Simulation summary

crystal; case; theory; result
Ta(CH3)Cl2F2 + HF → TaCl2F3 + CH4 (gas-phase protonolysis); -; ωB97X-D3(BJ); "Ta-F distance (new bond, first product) 1.88 Å; Mayer bond order of the first product's new tantalum–fluorine bond 1.05; Hirshfeld stockholder charge on the first product's tantalum atom 0.83 e; new H–C bond length in the second product 1.10 Å; MBO of the newly formed H–C bond in product 2 1.00"
gas-phase adduct of TaF4I with HI preceding protonolysis to TaF3I2 and HF; singlet spin state; ωB97X-D3(BJ); "scissile Ta–F bond distance 1.88 Å; bond order (Mayer) of the Ta–F bond broken on going from reactants to products 1.03; scissile H–I bond distance 1.61 Å; bond order (Mayer) of the H–I bond broken on going from reactants to products 0.97; Ta–I distance (bond formed in the reaction) 3.08 Å; bond order (Mayer) of the Ta–I bond formed on going from reactants to products 0.26"